DFT results

[TASK on r2SCAN geometries] Ta-substituted In2O3 (Ia-3, 6.25% of the In sublattice, dopant concentration 1.9×10²¹ cm⁻³), uncharged dopants in a regular array, each next to 6 oxygen atoms, r2SCAN lattice as before doping, point symmetry 2 at the dopant, SOC ignored (remark: not checked against measurements; another form is close in energy, and other methods may prefer it; its carriers just fill a band of the ordered array, and might be free in a random alloy): mean position above E_v of the Ta d level in the conduction band = 5.41 eV, energy above the valence band edge of the bottom of the conduction-band Ta d level = 4.79 eV, upper edge of the tantalum d resonance in the conduction band with respect to the valence-band maximum = 6.20 eV, proportion of states occupied in the conduction-band Ta d level = 0.0 %, dopant (Ta) contribution to the Ta d level within the conduction band (CB) = 55 %